Simulation summary

bis(N,N'-diisopropylacetamidinato)manganese adsorbed on hydroxylated α-Al2O3(0001), with 15.3 bridging OH per nm², adsorbed without dissociation, 0.73/nm² | HSE06-D3//r2SCAN+rVV10 (remark: not checked against measurements) | adsorption energy, defined as E(adsorbate/surface) − E(surface) − E(free adsorbate) -1.41 eV
SiHMe3 adsorbed on α-quartz SiO2(0001) with 9.7 geminal silanols per nm², adsorbed without dissociation, 0.70/nm² | HSE06-D3//r2SCAN+rVV10 (remark: the same calculation in r2SCAN+rVV10 missed its lab check) | adsorption energy, defined as E(adsorbate/surface) − E(surface) − E(free adsorbate) -0.41 eV
SiCl4/monoclinic HfO2(-111) adsorption system, bare surface, adsorbed without dissociation, 0.76/nm² | r2SCAN+rVV10 (remark: not checked against measurements; at best metastable, as a reacted form is lower in r2SCAN+rVV10) | adsorption energy, defined as E(adsorbate/surface) − E(surface) − E(free adsorbate) -1.80 eV
CoCp(CO)2 adsorbed on bare AlN(10-10), adsorbed without dissociation, 1.08/nm² | RPBE-D3//r2SCAN+rVV10 (remark: not checked against measurements) | adsorption energy, defined as E(adsorbate/surface) − E(surface) − E(free adsorbate) -3.02 eV
GaMe3 adsorbed on Si(111), with one H on each top Si atom, adsorbed without dissociation, 0.87/nm² | RPA@PBEsol//r2SCAN+rVV10 (remark: not checked against measurements) | adsorption energy, defined as E(adsorbate/surface) − E(surface) − E(free adsorbate) -0.27 eV
C2H6 adsorbed on hydroxylated monoclinic ZrO2(-111), with 4.5 bridging OH per nm², coverage 0.75 per nm², intact | ωB97M-V//r2SCAN+rVV10 (remark: not checked against measurements) | adsorption energy, defined as E(adsorbate/surface) − E(surface) − E(free adsorbate) -0.41 eV
CH4 adsorbed on Ru(10-11) | optB88-vdW//rev-vdW-DF2 (remark: the same calculation in rev-vdW-DF2 missed its lab check) | energy of adsorption (negative = exothermic) -0.21 eV
BuPO3H2 adsorbed on TiN(111), with a full layer of NH in the places of the next N, adsorbed without dissociation, 0.68/nm² | rev-vdW-DF2 (remark: not checked against measurements; an idealized termination) | adsorption energy, defined as E(adsorbate/surface) − E(surface) − E(free adsorbate) -0.83 eV
adsorbed N2O on β-Si3N4(0001) with surface densities of 6.0 nm⁻² OH and 6.0 nm⁻² NH, adsorbed without dissociation, 0.67/nm² | ωB97M-V//r2SCAN+rVV10 (remark: not checked against measurements; the surface is metastable, as it has a lower form) | adsorption energy, defined as E(adsorbate/surface) − E(surface) − E(free adsorbate) -0.31 eV
adsorbed MoO2Cl2 on Mo(321) with preadsorbed O at 10.8 atoms/nm², surface cell area 1.11 nm² | optB88-vdW//rev-vdW-DF2 (remark: the same calculation in rev-vdW-DF2 missed its lab check on clean surfaces; the layer rearranges into a higher form than its reference, and a lower one may exist; an adsorbed state may be short-lived) | energy of adsorption (negative = exothermic) -2.61 eV
TiCl4 adsorbed on amorphous InGaZnO4 with 6.9 OH per nm², coverage 0.86 per nm², intact | RPA+rSE@PBEsol//r2SCAN+rVV10 (remark: not checked against measurements; one small patch, and a learned potential made the glass; the surface is metastable, as it has a lower form; a bond of the surface opens) | adsorption energy, defined as E(adsorbate/surface) − E(surface) − E(free adsorbate) -2.16 eV
3-hexyne adsorbed on hydroxylated anatase TiO2(001), with 4.7 terminal OH per nm², adsorbed without dissociation, 0.78/nm² | r2SCAN+rVV10 (remark: not checked against measurements; the real surface's reconstruction is left out) | adsorption energy, defined as E(adsorbate/surface) − E(surface) − E(free adsorbate) -0.74 eV